the mean of r²SCAN and BEEF-vdW gives O adsorbed on monolayer Al on Ag(111) a O adsorption energy at 1/4 ML of -4.47 eV, a O adsorption energy from 1/4 to 1/2 ML of -4.57 eV, a O adsorption energy from 1/2 to 1 ML of -5.50 eV, a change in work function at 1/4 ML of -0.18 eV, a upright O vibration at 1/4 ML of 333 cm⁻¹ and an energy of swapping the top two layers under oxygen of 2.1 eV/atom. PET-MAD (a learned potential) gives O2 on Au(111) at +4% strain, bare a O2 dissociation barrier of 0.00 eV and a O2 dissociative adsorption energy of -2.19 eV. r²SCAN (VASP, free layers: 2, k points: 12, layers: 6) gives oxygen on the (0001) face of scandium subjected to -2% strain a O adsorption energy at 1/4 ML of -6.64 eV, a change in work function at 1/4 ML of -0.10 eV and a upright O vibration at 1/4 ML of 314 cm⁻¹. PET-MAD (a learned potential) gives the O/V(1 ML)/Mo/V(110) system subjected to +2% strain a O adsorption energy at 1/4 ML of -6.26 eV, a O adsorption energy from 1/4 to 1/2 ML of -5.88 eV, a O adsorption energy from 1/2 to 1 ML of -4.93 eV and a upright O vibration at 1/4 ML of 514 cm⁻¹. HSE06 (VASP, on relaxed structures) predicts that P hopping along Si³⁺-O-Si⁴⁺ at a Si(110)/SiO2 interface, model C (across 5: Si-O-Si 132°) has a formation energy relative to the atom in crystalline Si of 2.41 eV and an energy change in the hop of 0.223 eV. r²SCAN (CP2K, on a learned potential's structure) predicts that a Σ = 3 (111) boundary in copper with one Si_Cu (large-volume site) and one vacancy V_Cu (small-volume site) per 3× cell has a specific resistance of 0.4001 fΩ m². PET-MAD (a learned potential, grain ang: 18, relaxed ang: 13) gives a (10-14) grain boundary in Ru with S in hole 1 a segregation energy per defect of -1.70 eV and an excess volume of 0.552 Å. PET-MAD (a learned potential) gives Be migration along the Si⁰-Si³⁺-O pathway at the Si(111)/SiO2 interface (model E, entry 33, Si-Si bond length 2.43 Å, Si-O-Si bond angle 131°) a formation energy relative to the atom in crystalline Si of 1.52 eV and a migration barrier of 0.0322 eV. r²SCAN predicts that a Σ3(112) grain boundary in W with substitutional Si at the tight site (2-fold supercell) has a segregation energy per defect of -0.387 eV, a boundary energy of 0.587 J/m², an excess volume of 0.625 Å and a specific resistance of 1.487 fΩ m². a tunnelling model on HSE06 + spin-orbit coupling predicts that the B impurity occupying Ge site 11 in the amorphous Ni0.50Ge0.50 contact film on Ge (sample 2, neighbouring atoms: 5 Ni and 2 Ge) has a log10 of the contact resistivity in Ω cm² of -9.20. r²SCAN gives the boron impurity in a cavity of the amorphous Ti0.50Si0.50 overlayer at its contact with the silicon substrate (site 2, neighbouring 1 Ti and 2 Si, sample 4) a volume added by the dopant of 15.2 Å³, an energy left once the dopant is taken out of 0.00055 eV and a volume change left once the dopant is taken out, in size of 0.22 Å³. r²SCAN gives the S_Si defect with 4 Ti and 3 Si in its coordination shell at site 7 in plane 1 of the Si/a-Ti0.50Si0.50 junction (wide sample 1) a volume added by the dopant of 3.66 Å³, an energy left once the dopant is taken out of 0.00013 eV and a volume change left once the dopant is taken out, in size of 0.039 Å³.